Calculated properties

α-P$_{3}$N$_{5}$ (C2/c, no. 15), S$_{\mathrm{N}}$ defect (site 3 of 3), 1/30 substitution; HSE06 hybrid DFT (remark: doubtful: two programs disagree under PBEsol); substitution energy 4.41 eV
ordered InP$_{0.4}$As$_{0.2}$Sb$_{0.4}$ (Cm, no. 8), Si$_{\mathrm{P}}$ defect, 1/6 substitution; HSE06 hybrid DFT (remark: doubtful); substitution energy 1.65 eV
KClF$_{6}$ (R$\bar{3}$, no. 148), Se$_{\mathrm{Cl}}$ defect, 1/4 substitution; SevenNet-0 (machine-learned potential); substitution energy -6.96 eV
ordered ScP$_{0.25}$As$_{0.25}$Sb$_{0.5}$ (P2/m, no. 10), Sn$_{\mathrm{As}}$ defect, 1/4 substitution; DFT (PBEsol); substitution energy 2.18 eV
AlZr$_{3}$N (Cmcm, no. 63), W$_{\mathrm{Zr}}$ defect (15-fold site), 1/18 substitution; r2SCAN+SOC; substitution energy 1.92 eV
4H-ZnS (P63mc), Sn substituting for Zn (site 2 of 2), 1 in 16; DFT-LDA (remark: doubtful: it includes the strain energy of another functional's geometry); substitution energy 2.44 eV
Sn$_{4}$Ge$_{2}$S$_{3}$Te$_{3}$ (Pm, no. 6), As$_{\mathrm{Te}}$ defect (next to 6 Sn), 1/6 substitution; MACE-MPA-0 (machine-learned potential); substitution energy 0.66 eV
Zr$_{6}$HfC$_{2}$N$_{5}$ (Imm2, no. 44), B$_{\mathrm{N}}$ defect (site 4 of 5), 1/10 substitution; r2SCAN meta-GGA (remark: doubtful: two programs disagree under PBEsol); substitution energy 2.58 eV
MoW$_{6}$Ta (P4/mmm, no. 123), Hf$_{\mathrm{Ta}}$ defect, 1/4 substitution; MS-B86bl (remark: doubtful: it includes the strain energy of another functional's geometry); substitution energy 0.34 eV
Pt3Si (C2/m), Au substituting for Pt (site 1 of 3), 1 in 24; DFT (PBEsol); substitution energy 0.87 eV
Li2NiCuO4 (P2/m), Co substituting for Ni, 1 in 4; DFT (PBEsol) (remark: doubtful); substitution energy -0.54 eV
ordered Sn$_{0.1}$Ge$_{0.3}$Si$_{0.6}$ (R3m, no. 160), As$_{\mathrm{Si}}$ defect (site 6 of 6), 1/42 substitution; BEEF-vdW (remark: doubtful: it includes the strain energy of another functional's geometry); substitution energy 0.65 eV
Ag$_{3}$SbTe$_{4}$ (Pmn2$_{1}$, no. 31), Sn$_{\mathrm{Sb}}$ defect, 1/4 substitution; HSE06 hybrid DFT (remark: doubtful: it includes the strain energy of another functional's geometry); substitution energy -0.40 eV
Ti$_{5}$C$_{4}$N (R$\bar{3}$m, no. 166), P$_{\mathrm{C}}$ defect (site 2 of 2), 1/16 substitution; DFT (PBEsol); substitution energy 1.20 eV
kutnahorite (MnCaC$_{2}$O$_{6}$), Bi$_{\mathrm{Mn}}$ defect, 1/4 substitution; BEEF-vdW (remark: doubtful: it includes the strain energy of another functional's geometry); substitution energy 3.46 eV
VNb$_{2}$Ta$_{3}$C$_{6}$ (P3m1, no. 156), Sc$_{\mathrm{Ta}}$ defect (site 2 of 3), 1/12 substitution; r2SCAN meta-GGA (remark: doubtful: the cells may differ in a second way, such as a distortion that only some of them made, so their differences needn't come from the stated change); substitution energy -1.02 eV